Simulation summary

Cs₃V₁₃O₂₈F₁₂ [I-43m]; r2SCAN; volume: 14.8 Å³/atom
RaLaY4O8 [Pmn21]; r2SCAN; surface energy for the energetically favored orientation and termination: 0.42 J m-2; work function of the most stable termination of the lowest-energy surface: 1.84 eV